PBE0@PBE run on rock-salt ZnO (Fm-3m), +1% biaxial strain in the (111) plane finished: calculated minimum direct band gap = 3.871 eV; vs observed: unstrained ZnO (wurtzite, P63mc): band gap = 3.2 eV
PBEsol run on tetragonal TiAlRu2 (No. 123) finished: near-Fermi-level density of states (DOS, window half-width ≈ 0.2 eV) = 0.630 states/eV per atom, average Fermi velocity = 3.850 10⁵ m/s, direction-averaged Drude plasma frequency = 5.138 eV, in-plane Drude plasma frequency = 5.360 eV, c-axis Drude plasma frequency = 4.660 eV, ρ × λ (directional average) = 9.757 10⁻¹⁶ Ω m²
PBEsol run on rhombohedral RuCoSi4 (No. 166) finished: lattice parameter along the a axis = 3.742 Å, c = 20.33 Å, ρ_calc = 5.503 g/cm³, mean nearest-neighbor separation = 2.309 Å
PBEsol run on rhombohedral PbTiN2 (No. 166), at 15 GPa finished: average volume per atom = 11.8 Å³ per atom
PET-OMat-S (machine-learned potential) run on monoclinic ordered Ga0.375Al0.625N (No. 8) finished: average volume per atom = 11.0 Å³ per atom
PBEsol run on C14 Laves phase TiFe2 (No. 194), +1% biaxial strain in the (11-20) plane finished: ε⊥ (normal to the (11-20) plane) = -0.929 %
r²SCAN run on tetragonal Rb2CsScF6 (No. 87) finished: lattice parameter along the a axis = 6.497 Å, c = 9.703 Å, ρ_calc = 3.753 g/cm³, mean nearest-neighbor separation = 2.273 Å
PBEsol run on orthorhombic CsCuCl3 (No. 20) finished: ΔHf = -1.20 eV atom⁻¹
vdW-DF2 run on monoclinic Si5C3 (No. 6), at 3 GPa finished: near-Fermi-level density of states (DOS, window half-width ≈ 0.2 eV) = 0.238 states/eV per atom
MACE-MPA-0 (machine-learned potential) run on monoclinic InCu7O4 (No. 12), +1.5% biaxial strain in the (001) plane finished: average volume per atom = 14.5 Å³ per atom
PBEsol run on hexagonal MnFeGe (No. 194), +1% biaxial strain in the (0001) plane, other dimensions held finished: near-Fermi-level density of states (DOS, window half-width ≈ 0.2 eV) = 0.828 states/eV per atom, spin polarization near EF = 0.20 %, maximum site-projected spin moment = 2.273 μ_B, strain energy = 3.983 meV atom⁻¹, mean in-plane stress (negative in compression) = 5.247 GPa
PBEsol run on monoclinic AlBNP (No. 8), +0.5% uniaxial strain along [001] finished: average volume per atom = 11.8 Å³ per atom